[DFT-r2SCAN] Fe5Mn (P63mc), (11-23) surface plane: surface energy σ = 2.05 J m⁻²
[DFT-r2SCAN] GaTi2B2 (P-6m2), (10-12) surface plane: surface energy σ = 2.48 J m⁻²
[DFT-r2SCAN] TiHf5Th10O32 (P2), (4 1 1) surface plane: surface energy σ = 1.20 J m⁻²
[DFT-r2SCAN] Ti2AlLa4KO12 (P4/mmm), (0 0 1) surface plane: surface energy σ = 0.29 J m⁻²
[DFT-r2SCAN] AlO(NO3) (Pnma), (101) surface: surface energy σ = 0.29 J m⁻²
[DFT-r2SCAN] CoPd5ZnS2 (I-4m2), (118) surface: surface energy σ = 1.05 J m⁻²
[DFT-r2SCAN] Ba4Ti3TaO12 (P4/mmm), (110) surface: surface energy σ = 1.30 J m⁻²
[r²SCAN+rVV10] InZnMgCuSe4 (I-4), (1 0 1) surface plane: surface energy σ = 0.64 J m⁻²
[DFT-r2SCAN] B6Se (R-3m), (10-11) surface plane: surface energy σ = 1.55 J m⁻²
[DFT-r2SCAN] TiGeSi (Cmcm), (0 1 0) surface plane: surface energy σ = 1.16 J m⁻²
[r²SCAN+rVV10] MnLaSbTe (P4/nmm), (1 0 1) surface plane: surface energy σ = 0.71 J m⁻²
[DFT-r2SCAN] Y3VPd12 (Im-3m), (100) surface: surface energy σ = 1.71 J m⁻²
[DFT-r2SCAN] VAlBO4 (Imma), (1 2 1) surface plane: surface energy σ = 0.83 J m⁻²
[DFT-r2SCAN] CdGa2Sb2Te (Imm2), (132) surface: surface energy σ = 0.43 J m⁻²
[DFT-r2SCAN] W3Mn11N14 (C2), (1 0 0) surface plane: surface energy σ = 1.98 J m⁻²
[DFT-r2SCAN] Nb4BeSi (P4/mcc), (310) surface: surface energy σ = 2.84 J m⁻²
[DFT-r2SCAN] RhCo2 (Pnma), (1 0 1) surface plane: surface energy σ = 2.32 J m⁻²
[DFT-r2SCAN] Fe3VScLu (P63mc), (10-12) surface plane: surface energy σ = 1.99 J m⁻²
[DFT-PBEsol] MoMn (Fd-3m), (331) surface: surface energy σ = 3.17 J m⁻²
[DFT-r2SCAN] Rh2WO6 (P42/mnm), (110) surface: surface energy σ = 1.32 J m⁻²
[DFT-r2SCAN] Cr4AlLiS8 (F-43m), (3 1 0) surface plane (remark: may be polar): surface energy σ = 0.77 J m⁻²
[DFT-r2SCAN] MoLaN3 (C2/c), (2 2 -1) surface plane: surface energy σ = 1.09 J m⁻²
[DFT-PBEsol] PtPdCo6 (Fm-3m), (2 1 1) surface plane: surface energy σ = 2.56 J m⁻²
[DFT-r2SCAN] ScNi4P2 (Cmmm), (130) surface, no spin: surface energy σ = 1.50 J m⁻²